* Cl_W in W(100) (site depth 4.6 Å): BEEF-vdW on rescaled rev-vdW-DF2 geometries (remark: the same calculation in rev-vdW-DF2 missed its lab check on pure metals) formation energy of substitutional Cl on the W site relative to HCl(g) − 1/2 H2(g) and W(s) 5.63 eV
* monoclinic InGaZnO4 (space group P2/m, monoclinic), Hg_Ga defect, Ga and Zn ordered in rows, charge 0, spin 1/2, about Cs symmetry, nucleus: O with 1 Ga at 1.93 Å, 2 Zn at 2.07 Å and 1 Hg at 2.18 Å, with the most spin: HSE06 Fermi contact hyperfine coupling a_iso of ¹⁷O -43.3 MHz, anisotropic part b of the ¹⁷O hyperfine interaction (A∥ = a_iso + 2b) -44.2 MHz, ¹⁷O quadrupole coupling constant -4.37 MHz, EFG asymmetry parameter η 0.61, atomic spin population (Voronoi partitioning) 0.263 electrons, s contribution to the site's PAW-sphere spin magnetisation 0.007 electrons
* gaseous IrMe(CO), name: carbonyl(methyl)iridium: PBE0-D3(BJ)//ωB97X-D3(BJ) (remark: not checked against measurements) ionisation energy (vertical) 7.97 eV, adiabatic IP 7.93 eV, VEA 0.83 eV, first VDE of the corresponding monoanion 2.58 eV
* amorphous Al2O3 film on amorphous InGaZnO4, Al atom (bonded to 4 O at 1.76 to 1.81 Å; 3.1 Å from the defect's centre; 1.2 Å into the amorphous Al2O3 from the interface) at an O vacancy (charge 0; 2.0 Å into the amorphous Al2O3 from the interface) in a stack: HSE06 (remark: one small model of the interface; includes a wider rearrangement of the stack) ground-state Al partial charge from intrinsic atomic orbitals 1.34 e
* mono-H-terminated Si(100)-(2×1) (one H bonded to each dimer atom), etch step (*Si)2SiF2 + HF(g) → (*Si)SiF3 + *SiH (HF breaking the Si-Si back bond; once the site has reacted with 1 HF), surface area of 1.18 nm² per cell: r2SCAN+rVV10 d(Si–F) of the new bond in the product 1.58 Å, d(Si–H) of the new bond in the product 1.49 Å
* Zr-O bond breaking by H2O in the water-solvated ZrF3-OZr(OH)3 cluster model of ZrO2, hydrolytic cleavage in neat water with 3 additional explicit waters: LC-ωPBE-D3(BJ)/SMD//B3LYP-D4 (remark: this method missed its lab check; includes the metal's uptake of water; the metal may hold too few waters; forms with a further bridge, which can be much lower, were left out) ΔG(separated reactants → reactant complex) at 25 °C -81.7 kJ/mol, Gibbs free energy of activation for Zr–O bond cleavage at 25 °C relative to the separated reactants -33.9 kJ/mol, relative free energy of the product complex (PC) at 25 °C, with the sum of the isolated reactants set to zero -69.8 kJ/mol
* In_2 on clean Ta-terminated θ-TaN(0001), most stable structure located, not reacted with the substrate: RPBE (remark: the same calculation in r2SCAN+rVV10 missed its lab check) energy gain per atom on clustering of isolated adatoms (positive if clustering is favorable) 0.08 eV, adatom detachment energy (one atom, final state an isolated adatom) 0.17 eV, E_b = (E_slab + n E_atom − E_cluster/slab)/n 2.73 eV
* lone Cu atom on a substrate-free h-BN monolayer with a four-atom hole left by taking out one N and its three nearest neighbours, as-landed position, N_sheet = 68 with PBC: HSE06+rVV10 on r2SCAN+rVV10 geometries HOMO energy referenced to vacuum at the atom-bearing face -6.58 eV, ε_LUMO relative to E_vac on the atom's side -5.37 eV
* orthorhombic TiSi2 (space group Fddd, orthorhombic), B hopping between interstitial positions, a < b < c, along [010], the fastest diffusion direction: r2SCAN + harmonic transition-state theory (remark: not checked against measurements) common logarithm of the diffusion constant in m² s⁻¹ at 100 °C -28.7, common logarithm of the diffusion constant in m² s⁻¹ at 400 °C -18.5, common logarithm of the diffusion constant in m² s⁻¹ at 800 °C -13.8, apparent activation energy of the diffusion coefficient at 400 °C 1.70 eV, log10 D_0 (D_0 in m²/s, T = 400 °C) -5.8
* non-crystalline In–Ga–Zn oxide with [In]:[Ga]:[Zn] = 1:1:4, O atom (bonded to 4 Zn; 3.22 Å from the defect) at interstitial H (charge -1; as H on metal; nearest metals Zn at 1.6 Å, Zn at 1.8 Å, In at 2.9 Å, Zn at 3.0 Å and In at 3.3 Å): r2SCAN (remark: not checked against measurements; a learned potential made the glass; usually not the lowest form at this charge; without the cell's charged background, about 0.2 eV higher per unit of positive charge; with the core hole its sign may differ) initial-state contribution to the O 1s binding energy shift from the average over O atoms in the defect-free film -0.25 eV, O 1s binding energy shift in the initial-state approximation, relative to the same atom without the defect 0.05 eV
* BN adsorbate on Al3Ta(110), Al-terminated: rev-vdW-DF2 (remark: this method missed its lab check) formation energy referenced to gas-phase BH3, NH3 and H2 -0.92 eV
* bixbyite In2O3, N_O–N_O center, charge +1, spin 1/2, about C2 symmetry, nucleus: In with 5 O at 2.17 to 2.20 Å and 1 N at 2.28 Å, 2.28 Å from the atom with the most spin, mean of 2 alike: HSE06 C_Q(¹¹⁵In) 120 MHz, EFG asymmetry parameter η 0.66, atomic spin population (Voronoi partitioning) 0.002 electrons, s contribution to the site's PAW-sphere spin magnetisation -0.001 electrons, spin-up minus spin-down p occupation in the atom's PAW sphere 0.001 electrons, d contribution to the site's PAW-sphere spin magnetisation 0.003 electrons
* methylated a-SiO2 (SiOCH model) with 2.8 Si-CH3 and 1.4 OH per nm², reaction O-[C3H9Si]* + Ru(EtCp)(NC4H4) → O-Ru(NC4H4)* + [C3H9Si]EtCp (Ru(EtCp)(NC4H4) = (ethylcyclopentadienyl)(pyrrolyl)ruthenium) at a full inhibitor layer of (dimethylamino)trimethylsilane (bound by SiMe3(NMe2) + H* → SiC3H9* + C2H7N; 0.7 per nm²), A = 1.45 nm² per cell: optB88-vdW//r2SCAN+rVV10 (remark: not checked against measurements; one patch of a glass that a learned potential made; the slab may have a lower form) ΔE_rxn (separated reactants → adsorbed products) 1.86 eV, reaction energy between isolated reactants and isolated products 3.47 eV
* a free-standing (010) film of 4 cation layers cut from antipolar orthorhombic (Pbca) HfO2, indexed on a 10.0 × 5.2 × 5.0 Å cell, bare: r2SCAN+rVV10 (remark: not checked against measurements; it may have no barrier to the lower form; only metastable) avg. bond length (cation layer no. 1 from the surface, top/bottom avg.) 2.050 Å, avg. bond length (cation layer no. 2 from the surface, top/bottom avg.) 2.121 Å
* orthorhombic ZrSi (space group Cmcm, orthorhombic), Zr_i defect, displacing one Si atom from its lattice site: r2SCAN Ω_rel (supercell size: 192 sites) 34.5 Å³, nearest defect atom–Si distance 2.49 Å, Bader charge on the Zr point-defect atom 0.65 e
* a-Si2N2O (NH2: 1.7 nm⁻², OH: 3.4 nm⁻², NH: 3.4 nm⁻²), reaction O-H* + HfCl4 → O-HfCl3* + HCl, 10 Pa gas pressure, 1.18 nm² cell: transition-state theory on rev-vdW-DF2//r2SCAN+rVV10 (remark: this method missed its lab check on sticking probabilities; includes a surface proton's move; its edge-sharing tetrahedra may be unusually reactive; one patch of a glass that a learned potential made; the saddle may be that of another motion; the slab has a lower form) activation energy of the reaction from the adsorbed state, from the local Arrhenius slope at 250 °C 0.89 eV, common logarithm of the forward reaction rate coefficient (per second, from the adsorbed state) at 250 °C 4.0